DFT results

When NaGaH4 (space group #216) is calculated with HISS, the bulk modulus B is 13 GPa.
We ran r2SCAN meta-GGA on Pt2CuGa (space group #139) and found that its density of states within about 0.2 eV of the Fermi energy is 0.241 states/eV per atom, its mean Fermi speed is 10.04 10⁵ m/s, its free-carrier plasma energy averaged over all directions is 7.120 eV, its in-plane Drude plasma frequency is 6.244 eV, its Drude plasma energy ħω_p along the c axis is 8.609 eV and its orientationally averaged ρλ figure of merit is 10.50 10⁻¹⁶ Ω m².
When YSc2InN4 (space group Pmm2) (-2% biaxial strain in the (010) plane) is calculated with GGA-PBEsol, the V/N is 12.0 Å³ per atom.
When Ba2SrSc (space group #216) is calculated with HSE06 hybrid DFT, the theoretical band gap is 0.00 eV.
When B2 LaTl is calculated with r2SCAN meta-GGA, the density of states within about 0.4 eV of the Fermi energy is 0.767 states/eV per atom.
When Ba2AuP (space group #225) is calculated with r2SCAN meta-GGA, the a is 7.877 angstrom, the calculated density is 6.832 g/cm^3 and the average nearest-neighbour interatomic distance is 3.411 angstrom.
When CaPtPb2O6 (space group #65) is calculated with r2SCAN meta-GGA, the lowest ω_opt(Γ) (< 0 if imaginary) is 72.01 cm⁻¹.
We ran GGA-PBEsol on Sc2ZnGeO6 (space group #146) and found that its elastic constant C13 is 83.29 GPa, its elastic constant C33 is 199.4 GPa, its elastic constant C44 is 57.27 GPa, its νH is 0.312, its vL (polycrystal) is 6.915 km/s and its transverse sound velocity vt of the polycrystalline aggregate is 3.613 km/s.
When BaPtSn (space group #187) is calculated with GGA-PBEsol, the lowest ω_opt(Γ) (< 0 if imaginary) is 60.83 cm⁻¹.
We ran GGA-PBEsol on NiPtAl2 (space group #123) and found that its E_form is -0.79 eV atom⁻¹.
When Sc2Te (space group #139) is calculated with HISS, the theoretical band gap is 0.00 eV.
We ran rev-vdW-DF2 on Ni2SnPb7 (space group #5) (remark: doubtful: it includes the strain energy of another functional's geometry) and found that its mixing enthalpy with respect to I4/mmm NiSn4 and I4/mmm NiPb4 is 2.114 meV atom⁻¹.